First-principles data

compound & space group & case & method & average Poisson strain [%] \\
\hline
YScIn2N4 & #166 & ε_[0001] = -0.8%, uniaxial & DFT (PBEsol) & 0.173 \\
wurtzite ZnTe & P63mc & +0.75% uniaxial strain along [11-20] & DFT (r2SCAN) & -0.206 \\
Hf3Al2B4 & #155 & ε_[1-100] = +0.8%, uniaxial & DFT (r2SCAN) & -0.208 \\
Sc3InN4 & #139 & ε_[001] = -1%, uniaxial & DFT (r2SCAN) & 0.263 \\
SnSe2 & #122 & ε_[110] = -1.5%, uniaxial & hybrid DFT (HSE06) & 0.325 \\
alpha-AgGaO2 & #166 & ε_[0001] = -2%, uniaxial & DFT (r2SCAN) & 0.499 \\
Mo2Cr3Fe & #166 & ε_[11-20] = -3%, uniaxial & DFT (r2SCAN) & 1.053 \\
GeSi5 & I-4m2 & -2.4% uniaxial strain along [001] & DFT (r2SCAN) & 0.668 \\
AuSiAs & R3m & +1.5% uniaxial strain along [11-20] & DFT (r2SCAN) & -0.214 \\
NiAs-type IrSb & - & ε_[1-100] = +2.4%, uniaxial & DFT (PBEsol) & -0.897 \\
TiSi2C3 & #186 & ε_[0001] = +2%, uniaxial & DFT (r2SCAN) & -0.307 \\
Bi2Te3-type In2Te3 & - & ε_[0001] = +1.2%, uniaxial & r²SCAN+D3(BJ) & -0.195 \\
D022 NbNi3 & - & ε_[110] = +0.5%, uniaxial & DFT (r2SCAN) & -0.152 \\
InSnSb & P63mc & +2.4% uniaxial strain along [0001] & DFT (r2SCAN) & -0.708 \\
Pd4PtAg4 & #139 & ε_[001] = +1%, uniaxial & DFT (r2SCAN) & -0.428 \\
Bi4SeTe5 & #166 & ε_[1-100] = +0.8%, uniaxial & r²SCAN+rVV10 & -0.270 \\
Cs2Bi2O5 & #1 & ε_[100] = -0.75%, uniaxial & DFT (PBEsol) & 0.633 \\
Ga4N3As & P3m1 & -1.5% uniaxial strain along [1-100] & DFT (r2SCAN) & 0.421 \\
MgGeO3 ilmenite & - & ε_[0001] = -3%, uniaxial & DFT (r2SCAN) & 0.534 \\
Ta2CoAl3 & #166 & ε_[11-20] = -0.5%, uniaxial & DFT (r2SCAN) & 0.113 \\
Cs2PtF4Cl2 & #139 & ε_[001] = -1%, uniaxial & DFT (r2SCAN) & 0.141 \\
MgO & P42/mnm & -0.5% uniaxial strain along [110] & DFT (r2SCAN) & 0.114 \\
rhombohedral perovskite LaCuO3 & - & ε_[0001] = +1.2%, uniaxial & DFT (r2SCAN) & -0.382 \\
Ca3Cu2Zn2P4 & #164 & ε_[0001] = -3%, uniaxial & DFT (r2SCAN) & 0.508 \\
ZrTiSe2Te2 & #156 & ε_[11-20] = +0.5%, uniaxial & r²SCAN+D3(BJ) & -0.111 \\
Ca2YS3 & #164 & ε_[0001] = +1.5%, uniaxial & DFT (r2SCAN) & -0.395 \\
wurtzite ZnS & - & ε_[11-20] = +1.2%, uniaxial & DFT (r2SCAN) & -0.360 \\
chalcopyrite CuAlS2 & - & ε_[001] = +3%, uniaxial & DFT (r2SCAN) & -1.140 \\
Si5CGe4 & #160 & ε_[0001] = -2%, uniaxial & DFT (r2SCAN) & 0.372 \\
Ca3SeC3 & #187 & ε_[0001] = -2.25%, uniaxial & hybrid DFT (HSE06) & 0.270 \\
BP & #187 & ε_[1-100] = -2%, uniaxial & r²SCAN+rVV10 & 0.245 \\
InAl3Sb2P2 & #156 & ε_[1-100] = +1.5%, uniaxial & hybrid DFT (HSE06) & -0.355 \\